DFT results

- GaSrN in No. 129: GGA-PBEsol DOS near E_F (about ±0.2 eV) 0.172 states/eV per atom
- PtY5S4(100) surface in No. 139, 7.8 Å thin film: HSEsol DOS near E_F (about ±0.2 eV) 0.422 states/eV per atom
- Sn2Pd4ScMg(11-20) surface in No. 166, 9.1 Å thin film: r²SCAN DOS near E_F (about ±0.2 eV) 0.495 states/eV per atom
- Cu8Au2Ge(110) surface in No. 12, 9.6 Å thin film: MS-B86bl DOS near E_F (about ±0.2 eV) 0.384 states/eV per atom